Task: estimate the PBEsol result for AlO₃Si [P3̄1m].
Answer: hole conductivity effective mass (directional harmonic mean) 0.814 m_0, VRH shear modulus G 89.02 GPa, Hill Young's modulus EH 224.5 GPa, elastic constant C11 358.0 GPa, elastic constant C12 95.83 GPa and elastic constant C13 73.43 GPa